DFT results

CoIO4 (Pnma) by PBE+U => formation energy -0.9 eV per atom
ordered Cs<sub>0.8</sub>K<sub>0.2</sub>F (No. 12) by PBEsol => formation energy -2.9 eV per atom
Mg<sub>2</sub>Cd<sub>4</sub>ZnSe<sub>7</sub> (No. 160) by PBEsol => formation energy -0.7 eV per atom
LaTiSc2O6 (I-42m) by PBE => formation energy -3.1 eV per atom
HfZr<sub>2</sub>VN<sub>4</sub> (No. 25) by LDA (remark: doubtful: it includes the strain energy of another functional's geometry) => formation energy -1.9 eV per atom
Sr<sub>2</sub>FeSb<sub>2</sub>O<sub>6</sub> (No. 139) by PBE+U => formation energy -2.0 eV per atom
TlCu<sub>7</sub>O<sub>4</sub> (No. 10) by MACE-MPA-0+D3(BJ) (machine-learned potential) => formation energy -0.4 eV per atom
HfWSi (No. 216) by PBE => formation energy 0.6 eV per atom
beta-Ga2O3 (C2/m) by WC (remark: doubtful: the pseudopotential, basis or grid may have caused an error) => formation energy -1.9 eV per atom [experimental value: formation enthalpy -1080 kJ/mol (298 K)]
Hf<sub>5</sub>FeBi<sub>3</sub> (No. 193) by PBE => formation energy -0.1 eV per atom
CsFeZrF7 (Cmcm) by PBE+U => formation energy -3.5 eV per atom
Ti2RuSeS2 (C2) by PET-OMat-S (machine-learned potential) => formation energy -0.8 eV per atom
Fe3Pt2Ni3 (P-4m2) by r2SCAN (remark: doubtful: it includes the strain energy of another functional's geometry) => formation energy -0.2 eV per atom
Cu<sub>2</sub>Cd<sub>3</sub>Sn<sub>3</sub>O<sub>8</sub> (No. 99) by PBE+D3(BJ) => formation energy -0.9 eV per atom
AgLiCuS<sub>2</sub> (No. 119) by PET-OMat-S (machine-learned potential) => formation energy -0.3 eV per atom
Ga<sub>6</sub>PAs<sub>5</sub> (No. 156) by PBEsol => formation energy -0.3 eV per atom
LiGd<sub>2</sub>ZnIn<sub>2</sub> (No. 187) by PBE => formation energy -0.4 eV per atom
MgIn<sub>2</sub>N<sub>2</sub>F<sub>2</sub> (No. 216) by r2SCAN => formation energy -1.1 eV per atom
CaLa<sub>2</sub>SnO<sub>6</sub> (No. 14) by MACE-MPA-0 (machine-learned potential) => formation energy -3.0 eV per atom
CuZnSn2O6 (R3) by PBEsol => formation energy -1.4 eV per atom
SnSc<sub>2</sub>Te<sub>4</sub> (No. 166) by LDA => formation energy -0.9 eV per atom
NbZrTaO<sub>6</sub> (No. 156) by SevenNet-0 (machine-learned potential) => formation energy -2.7 eV per atom
ordered GeS<sub>0.4</sub>Se<sub>0.6</sub> (No. 12) by MACE-MPA-0 (machine-learned potential) => formation energy -0.2 eV per atom
Ti<sub>3</sub>TaSi<sub>8</sub> (No. 21) by SevenNet-l3i5 (machine-learned potential) => formation energy -0.6 eV per atom